Computed values

When SnGeSSe (R3m) (pressure: 1.5 GPa) is calculated with GGA-PBEsol, the volume is 22.1 Å³/atom.

We ran GGA-PBEsol on zinc-blende Si$_{0.5}$Ge$_{0.5}$ (F$\bar{4}$3m) (biaxial ε$_∥$ = -1.2%, (110) plane) and found that its volume is 20.9 Å³/atom.

We ran MACE-MPA-0 (machine-learned potential) on GaPbIO$_6$ (P312) (biaxial ε$_∥$ = -0.5%, (0001) plane) and found that its volume is 14.5 Å³/atom.

We ran PET-OMat-S (machine-learned potential) on CaMo$_2$O$_4$ (Cmcm) (remark: doubtful: it relaxed to a cell whose proportions differ from the given one's by over 8%) and found that its volume is 12.7 Å³/atom.

When CsK$_2$InCl$_6$ (R3) is calculated with HSE06, the volume is 35.3 Å³/atom.

When Al$_7$GaP$_3$As$_4$Sb (Pm) is calculated with GGA-PBEsol, the volume is 22.6 Å³/atom.

When Ag2MnPbS4 (I-42m) is calculated with HSE06 (remark: doubtful: it relaxed to a cell whose proportions differ from the given one's by over 8%), the volume is 24.6 Å³/atom.

We ran r2SCAN+rVV10 on TlGaAl$_3$As$_5$ (Imm2) and found that its volume is 24.0 Å³/atom.